{"compound": "Ta2Nb2Co4SiGe3", "space_group": "I-42m", "method": "WC", "remark": "doubtful: it includes the strain energy of another functional's geometry", "energy of mixing ΔE_mix (reference states: TaNbCo2Si2 and TaNbCo2Ge2, both in space group P-4m2) [meV atom⁻¹]": -1.348}